Computed values

According to r2SCAN meta-GGA, Au substituting for Hg (next to 1 Se and 3 Te) in Cd4Hg2Se3Te3 (space group P3m1) (1 in 6) (remark: doubtful: the moment doesn't fit the electron count, so bands are partly filled on this k-mesh) has a total spin moment per cell of 0.556 μ_B and a maximum spin magnetic moment on a single atom of 0.078 μ_B.

According to r2SCAN+D3(BJ)-ATM, Zr_Hf (site 1 of 3) in Hf6TiN7 (space group No. 139) (16.7% Zr doping) has a mean density of states in a window of roughly ±0.4 eV centred on EF of 0.326 states/eV per atom.